Computed values

Compound & Space group & Functional & Remark & Hill shear modulus [GPa] & Young's modulus (Voigt–Reuss–Hill average) [GPa] & Single-crystal elastic constant C11 [GPa] & Single-crystal elastic constant C12 [GPa] & Single-crystal elastic constant C13 [GPa] & Single-crystal elastic constant C33 [GPa] \\
\hline
V3NbCo2 & P4/mmm & DFT (r2SCAN) & doubtful & 55.90 & 152.3 & 248.1 & 179.1 & 150.4 & 212.5 \\
PdNi$_{5}$ & P$\bar{6}$2m & EAM (force field) & - & 61.42 & 162.7 & 264.8 & 134.7 & 86.04 & 252.7 \\